DFT results

1. cesium rubidium osmium oxide (CsRbOsO4) (I-4), Ba_Rb, 1 in 4: DFT (PBEsol) total spin magnetic moment of the cell 0.998 Bohr magnetons, largest local magnetic moment (spin contribution) 0.097 Bohr magnetons
2. calcium silver gold arsenide (Ca2AgAuAs2) (P-6m2): DFT (PBEsol) frequency of the lowest Γ-point optical mode (negative values denote imaginary frequencies) -41.54 cm^-1
3. PdRh2Se4 (Fd-3m), Ru substituting for Rh, 25% Ru: DFT-LDA density of electronic states g(E) within roughly 0.4 eV on either side of the Fermi level 0.619 states/eV per atom
4. L12 TaCo3 (Pm-3m): vdW-DF3-opt1 density of electronic states g(E) within roughly 0.4 eV on either side of the Fermi level 1.116 states/eV per atom